Computed values

Sb substituting for S in demicheleite-(Cl) (BiSCl) [Pnma] (25% Sb) was studied in r2SCAN+D3(BJ), where its unit-cell parameter a equals 8.069 Å, its b-axis length equals 3.971 Å, its lattice parameter c equals 10.30 Å, its average distance from the dopant site to its 3 nearest neighbors equals 3.012 Å and its volume change per atom equals 6.043 %.
Within r2SCAN+SOC, the point defect Zr_Nb (site 1 of 5) in Nb₁₄MoRh [P4/mmm] (substituted fraction x = 1/28) (remark: doubtful: it includes the strain energy of another functional's geometry) is found to have a substitutional energy of 0.46 eV.
Within HSE, the point defect Cr_Au in A15 Ti₃Au (substituted fraction x = 1/8) (remark: doubtful: it includes the strain energy of another functional's geometry) is found to have a substitutional energy of 3.61 eV.
Mg₄NiAu₂ [R3̄m] was studied in HSE, where its DOS within ~0.2 eV of EF equals 0.301 states/eV per atom.
Zn3PbSe4 [Pm-3m] was studied in HSE, where its calculated electronic band gap equals 0.00 eV.
Within HSEsol, Pb2Sn4S3Se3 [P2/m] is found to have a calculated electronic band gap of 0.00 eV.
The (10-10) surface of ZrRh3Zn2 [P-3m1] (7.5 Å film) was studied in HSE03 (remark: doubtful: it includes the strain energy of another functional's geometry), where its surface energy per unit area equals 2.09 J m-2.
FePtAu₄ [C2/m] was studied in r²SCAN, where its magnetic moment per atom equals 0.57 μ_B/atom.
Within optB88-vdW, the point defect C_N[0] (site 4 of 5) in Hf₅TiCN₅ [Pm] (24-atom host supercell, chemical potentials taken from the elemental phases) (remark: doubtful: it includes the strain energy of another functional's geometry) is found to have a formation energy of 1.55 eV.
Within PBEsol+SOC, Si substituting for O (next to 1 Ni) in Ba3NiO4 [R-3c] (12.5% Si) (remark: doubtful: the moment doesn't fit the electron count, so bands are partly filled on this k-mesh) is found to have a calculated electronic gap between occupied and empty levels of 0.000 eV.
Within GGA-PBEsol, the point defect H_N in Ca₄Pd₂N [I4/mmm] (substituted fraction x = 1/5) is found to have a substitutional energy of 0.57 eV.
Within GGA-PBEsol, the point defect C_Au[0] in KAuC₂ [P4/mmm] (32 atoms per supercell) is found to have a net spin magnetic moment per cell of 1 Bohr magnetons and a maximum atom-resolved spin moment of 0.151 Bohr magnetons.
NbPtS₄ [P2/m] was studied in LDA, where its DOS within ~0.4 eV of EF equals 0.521 states/eV per atom.
The point defect Ga_Al in Ba₂Pd₆AlAs [R3̄m] (substituted fraction x = 1/4) was studied in r²SCAN, where its unit-cell parameter a equals 6.680 Å, its lattice parameter c equals 17.05 Å, its average distance from the dopant site to its 6 nearest neighbors equals 2.506 Å and its volume change per atom equals 0.004 %.
Within GGA-PBEsol, a (100) film of LaIrAl3 (about 9 Å thick, with Ge for the outermost Al) (remark: doubtful) is found to have a DOS within ~0.2 eV of EF of 0.652 states/eV per atom.
The point defect Vac_Cu[0] (6-fold site) in Zr₂Cu₂P₃ [P1̄] (28-atom host supercell, chemical potentials taken from the elemental phases) was studied in r²SCAN, where its formation energy equals 0.30 eV.